DFT results

formula  space group  case  theory  result
(010) Nb3Mo2Ru surface  Cmmm  d_slab = 20.2 Å  HISS  density of states within about 0.2 eV of the Fermi level 0.465 states/eV per atom
TiRh2Al  I4/mmm  -  HISS  density of states within about 0.2 eV of the Fermi level 0.203 states/eV per atom; mean Fermi velocity 7.897 10⁵ m/s